* trigonal ditantalum carbide (space group P-3m1, trigonal), Cl interstitial defect, Cl on the C site with the host atom pushed off it, p(HCl) = p(H2) = 1 bar, assuming no compound formation: PBEsol on rescaled r2SCAN geometries (remark: not checked against measurements; the lowest interstitial has a host atom off its site, which may take a high barrier to reach; in the undisturbed crystal it would dissolve less, bind to vacancies more strongly and perhaps move faster) log10 of the chlorine solubility (atoms per host atom) at 100 °C -67.3, log10 of the chlorine solubility (atoms per host atom) at 400 °C -39.5, log10 of the chlorine solubility (atoms per host atom) at 800 °C -26.5
* hexagonal titanium (space group P63/mmc, hexagonal), Cl interstitial defect, in equilibrium with HCl and H2 at 1 bar each, compound phases excluded: r2SCAN+rVV10 on rescaled r2SCAN geometries (remark: not checked against measurements) log10 of the chlorine solubility (atoms per host atom) at 100 °C -7.3, log10 of the chlorine solubility (atoms per host atom) at 400 °C -6.4, log10 of the chlorine solubility (atoms per host atom) at 800 °C -5.9